Simulation summary

DFT (LDA) predicts that HfSnO4 [Pmmm] (remark: doubtful: it includes the strain energy of another functional's geometry) has an E$_{f}$ of -2.92 eV atom⁻¹.